Calculated properties

We ran DFT-r2SCAN on Ba2NiRhSn4 (space group #38) and found that its barium 5p occupation number per atom is 6.0, its barycentre of the filled part of the Ba 5p band referenced to the Fermi energy is -13.96 eV, its nickel 3d occupation number per atom is 9.0, its barycentre of the filled part of the Ni 3d band referenced to the Fermi energy is -1.63 eV, its rhodium 4d occupation number per atom is 8.6 and its barycentre of the filled part of the Rh 4d band referenced to the Fermi energy is -2.24 eV.

When InMn3Pt12 (space group #123) is calculated with DFT-r2SCAN, the manganese 3d occupation number per atom is 5.5, the barycentre of the filled part of the Mn 3d band referenced to the Fermi energy is -2.86 eV, the platinum 5d occupation number per atom is 9.0, the barycentre of the filled part of the Pt 5d band referenced to the Fermi energy is -3.39 eV, the indium 5s occupation number per atom is 1.2 and the barycentre of the filled part of the In 5s band referenced to the Fermi energy is -6.57 eV.

When GaOSc3 (space group #63) is calculated with DFT-r2SCAN, the scandium 3d occupation number per atom is 1.8, the barycentre of the filled part of the Sc 3d band referenced to the Fermi energy is -1.82 eV, the gallium 4s occupation number per atom is 1.3, the barycentre of the filled part of the Ga 4s band referenced to the Fermi energy is -6.49 eV, the gallium 4p occupation number per atom is 2.7 and the barycentre of the filled part of the Ga 4p band referenced to the Fermi energy is -1.95 eV.

We ran DFT-r2SCAN on BaCu2Ga3 (space group #191) and found that its barium 5p occupation number per atom is 5.9, its barycentre of the filled part of the Ba 5p band referenced to the Fermi energy is -13.18 eV, its copper 3d occupation number per atom is 9.7, its barycentre of the filled part of the Cu 3d band referenced to the Fermi energy is -3.14 eV, its gallium 4s occupation number per atom is 1.3 and its barycentre of the filled part of the Ga 4s band referenced to the Fermi energy is -6.21 eV.

When Al2GaNi6 (space group #164) is calculated with DFT-r2SCAN, the nickel 3d occupation number per atom is 8.9, the barycentre of the filled part of the Ni 3d band referenced to the Fermi energy is -2.00 eV, the gallium 4s occupation number per atom is 1.1, the barycentre of the filled part of the Ga 4s band referenced to the Fermi energy is -7.96 eV, the gallium 4p occupation number per atom is 2.5 and the barycentre of the filled part of the Ga 4p band referenced to the Fermi energy is -4.82 eV.

When LaO12Y7 (space group #15) is calculated with DFT-r2SCAN, the oxygen 2p occupation number per atom is 4.9 and the occupied O 2p band center relative to the valence band maximum is -1.35 eV.

When RbAcSiS4 (space group P21/m) is calculated with r2SCAN+rVV10, the rubidium 4p occupation number per atom is 6.0, the occupied Rb 4p band center relative to the valence band maximum is -9.84 eV, the actinium 6d occupation number per atom is 1.7, the actinium 5f occupation number per atom is 0.5, the occupied Ac 5f band center relative to the valence band maximum is -2.93 eV and the silicon 3p occupation number per atom is 2.2.

When Co5Sc4Ta (space group #123) is calculated with DFT-r2SCAN, the scandium 3d occupation number per atom is 2.0, the barycentre of the filled part of the Sc 3d band referenced to the Fermi energy is -1.75 eV, the tantalum 5d occupation number per atom is 4.1, the barycentre of the filled part of the Ta 5d band referenced to the Fermi energy is -2.94 eV, the cobalt 3d occupation number per atom is 7.9 and the barycentre of the filled part of the Co 3d band referenced to the Fermi energy is -1.96 eV.

We ran DFT-r2SCAN on Ag3Ca3Zn (space group #12) and found that its silver 4d occupation number per atom is 9.9, its barycentre of the filled part of the Ag 4d band referenced to the Fermi energy is -5.15 eV, its zinc 3d occupation number per atom is 10 and its barycentre of the filled part of the Zn 3d band referenced to the Fermi energy is -7.55 eV.

We ran DFT-r2SCAN on AlCo2U2 (space group #127) and found that its aluminum 3p occupation number per atom is 1.8 and its barycentre of the filled part of the Al 3p band referenced to the Fermi energy is -2.49 eV.

When CuS2Ti (space group #160) is calculated with DFT-r2SCAN, the copper 3d occupation number per atom is 9.7, the barycentre of the filled part of the Cu 3d band referenced to the Fermi energy is -2.82 eV, the titanium 3d occupation number per atom is 2.8, the barycentre of the filled part of the Ti 3d band referenced to the Fermi energy is -2.81 eV, the sulfur 3p occupation number per atom is 4.7 and the barycentre of the filled part of the S 3p band referenced to the Fermi energy is -4.55 eV.

When AlLiPtSc (space group #216) is calculated with DFT-r2SCAN, the scandium 3d occupation number per atom is 1.9, the barycentre of the filled part of the Sc 3d band referenced to the Fermi energy is -2.09 eV, the platinum 5d occupation number per atom is 9.0, the barycentre of the filled part of the Pt 5d band referenced to the Fermi energy is -3.71 eV, the aluminum 3p occupation number per atom is 2.7 and the barycentre of the filled part of the Al 3p band referenced to the Fermi energy is -2.37 eV.

We ran DFT-r2SCAN on Hf4Cu2In5 (space group P2/m) and found that its indium 5p occupation number per atom is 2.2 and its barycentre of the filled part of the In 5p band referenced to the Fermi energy is -3.13 eV.

We ran DFT-r2SCAN on Hf4C2BiSe (space group P-6m2) and found that its hafnium 5d occupation number per atom is 3.0, its barycentre of the filled part of the Hf 5d band referenced to the Fermi energy is -3.71 eV, its carbon 2p occupation number per atom is 3.4, its barycentre of the filled part of the C 2p band referenced to the Fermi energy is -4.02 eV, its bismuth 6s occupation number per atom is 1.7 and its barycentre of the filled part of the Bi 6s band referenced to the Fermi energy is -11.83 eV.

We ran DFT-r2SCAN on In3Sn3Sr2 (space group #47) and found that its tin 5p occupation number per atom is 2.8 and its barycentre of the filled part of the Sn 5p band referenced to the Fermi energy is -2.21 eV.

We ran DFT-r2SCAN on Cu3Pt7 (space group #12) and found that its platinum 5d occupation number per atom is 9.0, its barycentre of the filled part of the Pt 5d band referenced to the Fermi energy is -3.37 eV, its copper 3d occupation number per atom is 9.7 and its barycentre of the filled part of the Cu 3d band referenced to the Fermi energy is -2.33 eV.

We ran DFT-r2SCAN on Ca2Ni4SiSn (space group #164) and found that its nickel 3d occupation number per atom is 9.0, its barycentre of the filled part of the Ni 3d band referenced to the Fermi energy is -1.80 eV, its tin 5s occupation number per atom is 1.5, its barycentre of the filled part of the Sn 5s band referenced to the Fermi energy is -8.42 eV, its tin 5p occupation number per atom is 3.5 and its barycentre of the filled part of the Sn 5p band referenced to the Fermi energy is -3.37 eV.

We ran DFT-r2SCAN on Al4CaZn2 (space group #65) and found that its zinc 3d occupation number per atom is 9.9, its barycentre of the filled part of the Zn 3d band referenced to the Fermi energy is -7.86 eV, its aluminum 3p occupation number per atom is 2.5 and its barycentre of the filled part of the Al 3p band referenced to the Fermi energy is -3.95 eV.

We ran r2SCAN+rVV10 on GaI6In3K2 (space group #12) and found that its potassium 3p occupation number per atom is 6.0, its occupied K 3p band center relative to the valence band maximum is -13.67 eV, its indium 5s occupation number per atom is 2.0, its occupied In 5s band center relative to the valence band maximum is -2.87 eV, its indium 5p occupation number per atom is 1.0 and its gallium 4s occupation number per atom is 2.0.

When BaO3Sn2 (space group #29) is calculated with r2SCAN+rVV10, the oxygen 2p occupation number per atom is 5.1 and the occupied O 2p band center relative to the valence band maximum is -3.55 eV.

We ran DFT-r2SCAN on BaCd2Na2Sn2 (space group #166) and found that its tin 5p occupation number per atom is 4.1 and its barycentre of the filled part of the Sn 5p band referenced to the Fermi energy is -1.76 eV.

We ran r2SCAN+U+rVV10 on CsKCoCl4 (space group P21/m) and found that its chlorine 3p occupation number per atom is 5.7 and its occupied Cl 3p band center relative to the valence band maximum is -1.63 eV.

We ran DFT-r2SCAN on AuBaGaGe2 (space group #119) and found that its barium 5p occupation number per atom is 6.0, its barycentre of the filled part of the Ba 5p band referenced to the Fermi energy is -13.75 eV, its gold 5d occupation number per atom is 9.7, its barycentre of the filled part of the Au 5d band referenced to the Fermi energy is -4.86 eV, its gallium 4s occupation number per atom is 1.3 and its barycentre of the filled part of the Ga 4s band referenced to the Fermi energy is -6.15 eV.

When C3In3Nb4Sc2 (space group #15) is calculated with DFT-r2SCAN, the indium 5p occupation number per atom is 2.2, the barycentre of the filled part of the In 5p band referenced to the Fermi energy is -2.86 eV, the carbon 2p occupation number per atom is 3.2 and the barycentre of the filled part of the C 2p band referenced to the Fermi energy is -4.07 eV.